Simulation summary

With LAK, we obtain for the (0001) facet of β-tin nitride (film 8.7 angstroms in thickness) (remark: doubtful: it includes the strain energy of another functional's geometry) an E_surf of 1.86 J m-2. With revPBE+D3(BJ), we obtain for the (001) facet of B1 lithium bromide (film 10.8 angstroms in thickness) an E_surf of 0.43 J m-2. With PET-OMAD-S (machine-learned potential), we obtain for the (11-20) facet of WZ indium phosphide (film 4.2 angstroms in thickness) an E_surf of 0.57 J m-2. As measured, InP (F-43m) has a surface energy of 0.86 J/m² (single crystal, (110) face, indentation bend fracture). Calculations on the (001) facet of monoclinic Co₂GeS₂Se [P2₁] (film 5.5 angstroms in thickness) with GGA-PBE (remark: doubtful: it includes the strain energy of another functional's geometry) yield an E_surf of 0.65 J m-2.